SrLaGaSnO6 in No. 4 was studied in DFT-r2SCAN, where its density equals 6.76 g/cm³, its energy above competing phases equals 20 meV/atom and its cohesive energy equals 5.59 eV/atom.
Mg6Pd3Sn in P4/mmm was studied in DFT-r2SCAN, where its net magnetic moment equals 0.0 μB/atom.
BeV4Se8 in No. 216 (temperature: 300) was studied in Boltzmann equation in r2SCAN, where its mean width of the phonons, as a share of their frequency, at 300 K by the Boltzmann equation in r2SCAN equals 0.91 % and its share of the lattice thermal conductivity that is tunnelling between modes at 300 K by the Boltzmann equation in r2SCAN equals 1.32 %.
Li4PdGeTe in No. 160 was studied in DFT-r2SCAN, where its bulk modulus equals 36 GPa.
Zr8N7 in No. 225 was studied in DFT-r2SCAN, where its calculated band gap equals 0.0 eV.
Within Boltzmann equation in r2SCAN+U, Ca4VO5 in No. 87 (temperature: 300) (remark: without scattering by spins) is found to have a mean lattice thermal conductivity at 300 K by the Boltzmann equation in r2SCAN+U of 17.12 W/(m K), a lattice thermal conductivity in its worst direction at 300 K by the Boltzmann equation in r2SCAN+U of 16.95 W/(m K) and a ratio of the best direction's lattice thermal conductivity to the worst's at 300 K by the Boltzmann equation in r2SCAN+U of 1.03.
NaNi4O5 in No. 12 was studied in DFT-r2SCAN, where its formation energy equals -1.2 eV/atom.
Ta2Nb2C3S2 in No. 164 was studied in r2SCAN+rVV10, where its volume equals 14 Å³/atom.